crystal  functional  R(Sn-I_LG) in the reactant, LG = leaving group [Å]  total Wiberg-Mayer bond index to the leaving ligand  reciprocal of the compliance constant of the bond that breaks [N/m]  sum of Bader atomic charges over the leaving ligand in the reactant [e]  ΔE_elec for dissociation into unrelaxed fragments [kJ/mol]
gas-phase reaction SnMe3I → SnMe3 + I  PBE0-D3(BJ)  2.715  0.88  139  -0.51  336